{"formula": "YFe2Si2", "sg": "I4/mmm", "case": "(100) surface plane, 5.9 Å film", "xc": "GGA-PBEsol", "remark": "doubtful", "work function [eV]": 4.36}
{"formula": "CaPbTi2O5S", "sg": "Amm2", "xc": "PW91", "E_f [eV per atom]": -2.60}